Computed values

Task: estimate the rev-vdW-DF2//r²SCAN+rVV10 result for the reaction Si(nBu)(OH)3 → Si(nBu)(OH)2* + OH* (Si(nBu)(OH)3 = butyltrihydroxysilane) on bare W(110) (1.13 nm² cell) (remark: not checked against measurements).
Answer: reaction energy (from the separated reactants to the adsorbed products, with the surface annealed) -2.38 eV

Q: What does LAK + Boltzmann transport with a constant mean free path give for AlTa2C MAX phase [P63/mmc] (r2SCAN-relaxed structure) (remark: the same calculation in r2SCAN missed its lab check; so anisotropic that a polycrystal's value can lie far from the mean)?
A: The ordinary weak-field Hall coefficient at 295 K (negative if electron-like) (field along a) is -4.51 ×10⁻¹⁰ m³/C, the ordinary weak-field Hall coefficient at 295 K (negative if electron-like) (field along c) is -1.45 ×10⁻¹⁰ m³/C and the ordinary weak-field Hall coefficient at 295 K (negative if electron-like) (averaged over directions) is -3.49 ×10⁻¹⁰ m³/C.

Task: estimate the r²SCAN+rVV10 result for the band of the antisymmetric Si-H stretch of SiH3 bonded to Si (one mode per cell) at the reacting site before the step SiH3* → SiH* + H2(g) (at two bonded surface atoms (Si-SiH3 and Si-H)) on otherwise hydrogen-terminated Si(110) surface (1.3 nm² supercell).
Answer: mean length of the stretching bonds 1.487 Å and Cartesian force constant between the bond's two atoms (along the bond) 16.4 eV/Å²

Q: What does DFT (r2SCAN) give for off-center N on the Re site in tetragonal AlRe2 [I4/mmm]?
A: The relaxation volume (216-site supercell) is 0.1 Å³, the distance from the defect atom to the nearest Al atom is 1.92 Å, the displacement of the N defect atom from the center of its site is 1.40 Å and the Bader charge of the N defect atom is -1.65 e.

Q: What does r²SCAN with HSE06 band edges give for Cu in an interstitial position in cubic magnesium monoxide [Fm-3m] (remark: a lower state may be missing)?
A: The zero phonon line (electron capture at charge +2) is 5.36 eV, the relaxation energy (electron capture at charge +2) is 1.16 eV, the mean phonon energy (electron capture at charge +2) is 80 meV, the classical barrier to nonradiative capture (electron capture at charge +2) is 3.78 eV and the emission width at 300 K (electron capture at charge +2) is 0.75 eV.

Task: estimate the r²SCAN+rVV10 result for w-AlN with 6.25% Hf and 2.08% compensating vacancies on the cation sublattice ((0001) film, +2% epitaxial strain, one Al44Hf3N48 SQS supercell).
Answer: effective coordination number of Al 4.0, mean bond length of Al 1.910 Å, effective coordination number of Hf 4.2, mean bond length of Hf 2.063 Å, effective coordination number of N 3.9 and mean bond length of N 1.916 Å

Task: estimate the LDA on r²SCAN+rVV10 geometries result for a free-standing (-111) film of 6 cation layers cut from monoclinic (P21/c) HfO2 (bare, doped with 1 Nb for Hf and 1 N for O per 44 Å² cell, dopants in the second cation layer) (remark: not checked against measurements).
Answer: solution energy (taking up monoclinic NbON and giving off monoclinic HfO2) 0.413 eV per Nb and change on doping in the vacuum-level step (face near the dopants minus far face) 0.14 eV

Task: estimate the DFT (r2SCAN) result for wurtzite AlN with Sc on 25% of the cation sites ((0001) film at +3% biaxial strain, one quasi-random Al36Sc12N48 cell) (remark: not checked against measurements).
Answer: lattice constant a 3.320 Å and lattice constant c 4.841 Å

Q: What does RPBE ΔSCF on r²SCAN+rVV10 geometries give for a C atom (bonded to 3 H and Al) of gaseous methylaluminium (AlMe) (free molecule) (remark: its lab check passed, but lacked some of these elements)?
A: The core-level C 1s binding energy (from the vacuum level, calibrated to one measured line) is 289.37 eV and the core-level C 1s binding-energy shift (relative to C bonded to 4 H in gaseous CH4) is -1.47 eV.

Task: estimate the scalar-relativistic r²SCAN result for an isolated neutral He–La atom pair (positive sign corresponds to δ+ on La, lowest electronic state obtained).
Answer: dipole moment (1.4 Å apart) 1.24 D, dipole moment (1.5 Å apart) 0.93 D, dipole moment (1.6 Å apart) 0.65 D, dipole moment (1.8 Å apart) 0.13 D, dipole moment (2 Å apart) -0.26 D and dipole moment (2.2 Å apart) -0.52 D

Q: What does r²SCAN with HSE06 band edges give for a substitutional Zn impurity at the Zr site in orthorhombic ordered Hf0.5Zr0.5O2 [Cmmm]?
A: The zero phonon line (electron capture at charge +2) is 4.34 eV and the relaxation energy (electron capture at charge +2) is 3.46 eV.

Task: estimate the DFT (LDA) result for Co-doped tetragonal (P42/nmc) Hf0.5Zr0.5O2 with Co on 3.12% of cation sites and compensating vacancies on 1.56% of O sites (fully relaxed, single Zr16Hf15CoO63 SQS) (remark: not checked against measurements).
Answer: calculated band gap (counting any defect levels) 0.76 eV

Task: estimate the B3LYP-D4/C-PCM result for the second transition state in the aqueous oxidation of the Si-Si bond of SiH-Si under the dimer of a nine-atom cage cut from Si(100) and capped with H (a cluster model of silicon) by H2O2 (3 further explicit waters, etchant at 1 mol/L, multistep oxidation; at this point: Si-O forms, Si-Si breaks, O-O breaks and 2 H transfers).
Answer: Si-Si distance (bond to the leaving group) 2.472 Å, magnitude of the imaginary frequency 493 cm-1, Si-O distance (forming bond) 2.523 Å and angle between the forming bond and the bond to the leaving group 42 degrees

Task: estimate the transition-state theory on r²SCAN+rVV10 result for the reaction N-H* + Hf(NMe2)4 → N-Hf(NMe2)3* + HNMe2 (Hf(NMe2)4 = tetrakis(dimethylamido)hafnium) at a full inhibitor layer of (dimethylamino)trimethylsilane (bound by SiMe3(NMe2) + H* → SiC3H9* + C2H7N; 2.0 per nm²), less one molecule per cell, on β-Si3N4(0001) with 6.0 OH and 6.0 NH per nm² (1.50 nm² cell, gas at 10 Pa) (remark: not checked against measurements; an unconfirmed saddle; other bonds change too; the slab has a lower form; with estimated vibrations).
Answer: log10 of the prefactor of the reaction from the adsorbed state in s⁻¹ (250 °C) 13.1 and log10 of the rate constant of the reaction from the adsorbed state in s⁻¹ (250 °C) -0.2

Task: estimate the RPBE//PBE0-D3(BJ) result for the gas-phase reaction Al(CH3CH(CH3)O)(C2H5)2 → Al(C2H5)2 + CH3CH(CH3)O (remark: not checked against measurements).
Answer: reaction enthalpy at 298 K 421.0 kJ/mol

Task: estimate the DD-r²SCAN result for an As-on-Ga antisite neighboring a substitutional O impurity at the As site in ZB gallium monoarsenide (charge-state-specific ground-state geometry).
Answer: relaxation volume (charge +1, Fermi level at the valence band top) -15.5 Å³, relaxation volume (charge +1, Fermi level at the conduction band bottom) 2.7 Å³, slope of the formation energy with tensile biaxial strain in the (001) plane (charge +1, Fermi level at the valence band top) 83 meV/%, slope of the formation energy with tensile strain under uniaxial stress along [110] (charge +1, Fermi level at the valence band top, minimum over orientations) -27 meV/% and slope of the formation energy with tensile strain under uniaxial stress along [110] (charge +1, Fermi level at the valence band top, maximum over orientations) 108 meV/%

Task: estimate the ωB97M-V/SMD//B3LYP-D4 with 12 explicit outer waters result for the aqueous half-reaction [SeO4]²⁻ + 2 H⁺ + 2 e⁻ ⇌ [SeO3]²⁻ + H2O (remark: the method's mean absolute error on like measurements is 0.19 V).
Answer: standard reduction potential vs SHE 0.71 V

Q: What does rev-vdW-DF2//r²SCAN+rVV10 give for the reaction Sc(CH3)2* + F* → Sc vacancy + ScF(CH3)2(g) at a top Sc atom (originally bonded to 6 F) on sixfold-coordinated site on ScF3(100) (surface unit cell of 1.62 nm²) (remark: not checked against measurements; includes a rearrangement of the surface; the vacancy's form may be peculiar to r2SCAN+rVV10)?
A: The desorption energy of the etch product is 4.03 eV.

Task: estimate the ωB97M-V//PBE0-D3(BJ) result for the gas-phase reaction [RhCl(PF3)2]2 → 2 RhCl(PF3)2 (remark: not checked against measurements).
Answer: dissociation enthalpy at 298 K 238.0 kJ/mol, Gibbs energy of reaction at 298 K and 1 bar 170 kJ/mol, Gibbs energy of reaction at 500 K and 1 bar 122 kJ/mol and Gibbs energy of reaction at 700 K and 1 bar 75 kJ/mol

Task: estimate the r²SCAN ΔSCF on r²SCAN+rVV10 geometries result for a Cl atom (in AlCl2; bonded to Al) of the adsorbed product of the step AlCl3 → AlCl2* + Cl* on bare (111)-oriented iridium surface (adsorbate coverage of 0.98 per nm²) (remark: its lab check passed, but had no case like this; the product may have lower forms).
Answer: core-level Cl 2p3/2 binding energy (from the Fermi level, calibrated to one measured line) 198.30 eV

Task: estimate the DFT (LDA) result for a 4-layer stack of WSe2 in AbA BcB AbA BcB stacking (sites lettered from the bottom, anions in capitals) (remark: not checked against measurements).
Answer: mean electrostatic potential at layer 2's atoms minus layer 1's (from the bottom) -49.3 mV, mean electrostatic potential at layer 3's atoms minus layer 2's (from the bottom) 60.7 mV and mean electrostatic potential at layer 4's atoms minus layer 3's (from the bottom) -76.0 mV

Task: estimate the PBEsol on r²SCAN geometries result for substitutional Mg solute on the Os site at the (0001) deformation fault (I2) in hexagonal osmium [P63/mmc] (remark: not checked against measurements; the reference site may not be converged).
Answer: segregation energy (on the site nearest the fault plane, negative if bound) -0.633 eV

Q: What does r²SCAN on r²SCAN+rVV10 geometries give for a C atom (bonded to 3 H and C; one of 2 alike) of gaseous diethyl ether (Et2O) (free molecule)?
A: The Bader charge of C (ground state) is 0.04 e and the Bader charge of C (with the core hole, counting its charge) is -1.14 e.

Task: estimate the r²SCAN+rVV10 result for a substitutional Fe impurity at the W site in tungstenite (tungsten(IV) sulfide) [P63/mmc].
Answer: distance from the Fe atom to its nearest neighbour, S (charge 0) 2.26 Å, displacement of the Fe atom from the lattice site (charge 0) 0.19 Å, distance from the Fe atom to its nearest neighbour, S (charge -1) 2.27 Å and displacement of the Fe atom from the lattice site (charge -1) 0.22 Å

Task: estimate the hybrid DFT (HSE06) result for Ag in an interstitial position in beta-moly disilicide [P6222] (remark: an unsure finite-size correction; a charge may not be stable; a lower state may be missing; less sure for a partly filled d or f shell; this method missed its lab check).
Answer: transition level above valence band (+1/-1) 0.47 eV and transition level below conduction band (+1/-1) 0.07 eV

Task: estimate the r²SCAN ΔSCF result for Ge on Ga's site next to interstitial O in β-Ga2O3 [C2/m] (charge +1, on the Ga site with 6 O at 1.94 to 2.08 Å and the O site with 3 Ga at 1.84 to 1.94 Å, atom: O with 1 O at 1.43 Å and 1 Ge at 1.85 Å, part of the defect) (remark: such values missed their lab check).
Answer: core-level O 1s binding-energy shift (relative to the mean over O's sites in the perfect crystal) 1.96 eV, initial-state part of the O 1s shift (relative to the mean over O's sites in the perfect crystal) 1.81 eV and final-state (screening) part of the O 1s shift (relative to the mean over O's sites in the perfect crystal) 0.15 eV

Q: What does PBEsol (partly with r²SCAN force constants) + T-matrix and Boltzmann transport give for a substitutional vanadium impurity at the Zn site in rhombohedral IGZO [R3m] (ordered model, q = +3, n_def = 1×10²⁰ cm⁻³, without phonon-carrier scattering) (remark: the same calculation in r2SCAN missed its lab check on dopants that give free carriers; the real, disordered material conducts heat much less well)?
A: The mean phonon-defect scattering rate from the mass change alone (0.5 THz) is 0.00027 ns⁻¹, the mean phonon-defect scattering rate from the mass change alone (1 THz) is 0.0046 ns⁻¹, the mean phonon-defect scattering rate from the mass change alone (1.5 THz) is 0.025 ns⁻¹, the mean phonon-defect scattering rate from the mass change alone (2 THz) is 0.11 ns⁻¹, the mean phonon-defect scattering rate from the mass change alone (3 THz) is 1.8 ns⁻¹ and the mean phonon-defect scattering rate from the mass change alone (4 THz) is 5.4 ns⁻¹.

Task: estimate the B2GP-PLYP-D3(BJ)//ωB97X-D3(BJ) result for the gas-phase dissociative electron attachment e⁻ + Se(NHMe)2 → Se(NHMe)⁻ + NHMe (remark: not checked against measurements).
Answer: thermochemical threshold energy at 0 K 0.75 eV

Q: What does r²SCAN+rVV10//rev-vdW-DF2 give for the elementary step CHCHCHCHCCHC* + * → CHCCHCHCCHC* + H* on Ru(10-11) (remark: the same calculation in rev-vdW-DF2 missed its lab check; close to its periodic image, so may depend on the cell's size)?
A: The activation barrier from the adsorbed reactant is 0.29 eV.

Q: What does rev-vdW-DF2 give for Si2* on Si-terminated C54-TiSi2(111)?
A: The net Bader charge on the adsorbate is -0.43 e, the work function change on adsorption (one adsorbate per 1.36 nm²) is 0.04 eV and the highest harmonic wavenumber of the adsorbate is 426 cm-1.

Task: estimate the transition-state theory on r²SCAN+rVV10 result for the reaction Si-CH3 + HCl → Si-Cl + CH4 of one molecule with one Si-CH3 bond in amorphous carbon-doped silicon oxide (SiCOH) with a methyl/Si molar ratio of one third (represented by Si30C10O55H30) (single typical site: bond length 1.83 Å, Si under attack with 3 O and 1 C neighbors, departing C with 3 H and 1 Si neighbors and angles to the bond of 110°, 110° and 112°) (remark: not checked against measurements; the glass is a bond-switching model; no tunnelling or back reaction).
Answer: log10 of the prefactor in s⁻¹ (including the zero-point term, 25 °C) 13.2, log10 of the rate constant in s⁻¹ (once the molecule is beside the bond, 400 °C) -0.8, log10 of the rate per bond in s⁻¹ (in equilibrium with the gas at 1 bar, 400 °C) -7.8, log10 of the prefactor in s⁻¹ (including the zero-point term, 400 °C) 12.9, log10 of the rate constant in s⁻¹ (once the molecule is beside the bond, 900 °C) 4.9 and log10 of the rate per bond in s⁻¹ (in equilibrium with the gas at 1 bar, 900 °C) -2.1

Task: estimate the PBEsol on r²SCAN geometries result for a substitutional Mo impurity at the W site in cubic tungsten mononitride [Pm-3m] (remark: not checked against measurements).
Answer: solution energy (against bulk Mo and bulk W) -0.04 eV